Calculated properties

clean Cu(111) surface, reaction Ru(dmpd)2 → C14H21Ru* + H* (by C-H scission; Ru(dmpd)2 = bis(2,4-dimethylpentadienyl)ruthenium), 1.48 nm² surface unit cell
functional: r2SCAN+rVV10
C–H separation at the saddle point for the bond that breaks: 1.71 Å
lower bound on the magnitude of the imaginary vibrational frequency at the transition state: 905 1/cm
ΔZPE‡ relative to the separated reactants: -0.23 eV

bare amorphous HfO2, (cyclopentadienyl)tris(dimethylamido)hafnium adsorbed, 1.19 nm² cell, gas at 10 Pa
functional: transition-state theory on rev-vdW-DF2//r2SCAN+rVV10
remark: this method missed its lab check on desorption; crowded by its periodic images; one patch of a glass that a learned potential made
log10 θ_mol,eq (fractional, non-reactive) at 250 °C: 0.0

disordered RuO2 layer on Ru(0001), with 3.8 OH per nm² (a model of ruthenium's native oxide), carrying the product of O-H* + MoOCl4 → O-MoOCl3* + HCl, reaction MoOCl3* + H2 → MoHCl3(OH)*, 1.57 nm² surface unit cell
functional: r2SCAN+rVV10
remark: one patch of a glass that a learned potential made
H–O separation at the saddle point for the bond that forms: 1.27 Å
Mo–H separation at the saddle point for the bond that forms: 1.95 Å
H-H separation in the transition state, bond broken in the reaction: 0.97 Å
lower bound on the magnitude of the imaginary vibrational frequency at the transition state: 1250 1/cm

amorphous Al2O3 with 7.2 OH per nm², reaction [C6H5N]H* + MoO2(acac)2 → [C6H5N]MoO2(acac)* + Hacac (MoO2(acac)2 = bis(acetylacetonato)dioxomolybdenum) at a full inhibitor layer of aniline (bound by aniline + OH* → C6H6N* + H2O; 4.5 per nm²), 1.11 nm² cell
functional: optB88-vdW//r2SCAN+rVV10
remark: not checked against measurements; from a constrained structure, not a true saddle; one patch of a glass that a learned potential made; the slab has a lower form
saddle-point energy relative to the isolated reactants: 3.70 eV

bare TiN(100) surface, bis(ethylcyclopentadienyl)ruthenium adsorbed on a full inhibitor layer of (dimethylamino)dimethyl(octyl)silane (bound by SiMe2(nOct)(NMe2) → SiC12H28N* + ½ H2; 1.1 per nm²), less one molecule per cell,, surface cell area 1.78 nm², p = 10 Pa
functional: transition-state theory on r2SCAN+rVV10
remark: not checked against measurements; its electronic state is in doubt; with estimated vibrations
log10 θ_mol,eq (fractional, non-reactive) at 250 °C: -2.8

Ge(100)-(2×1), with one H on each dimer atom, reaction MoF6 → MoF5* + F*, 1.28 nm² cell
functional: optB88-vdW//r2SCAN+rVV10
remark: r2SCAN+rVV10 missed its lab check on barriers; a structure isn't fully relaxed; an electron probably moves on adsorption; its electronic state is in doubt
E_TS − E_IS, with the adsorbed state as initial state (IS): 1.70 eV

bare Rh(111), reaction Ru(EtCp)2 → Ru(EtCp)* + EtCp* (Ru(EtCp)2 = bis(ethylcyclopentadienyl)ruthenium), 0.99 nm² cell
functional: r2SCAN+rVV10
remark: this method missed its lab check on barriers; a higher saddle may lie on the way; crowded by its periodic images; r2SCAN+rVV10's magnetism here may be an artefact
saddle-point energy relative to the isolated reactants: -2.50 eV

clean W(110) surface, SiH3(NSi2H6) adsorbed on a full inhibitor layer of aniline (bound by aniline → C6H6N* + ½ H2; 2.7 per nm²), 1.48 nm² surface unit cell
functional: transition-state theory on rev-vdW-DF2//r2SCAN+rVV10
remark: not checked against measurements; it binds more strongly between the inhibitors; with estimated vibrations
Arrhenius activation energy for molecular desorption (250 °C): 0.49 eV
log10 k_des (k_des in s⁻¹) for desorption of the intact molecule at 150 °C: 10.2
log10 k_des (k_des in s⁻¹) for desorption of the intact molecule at 250 °C: 11.3
log10 k_des (k_des in s⁻¹) for desorption of the intact molecule at 350 °C: 12.1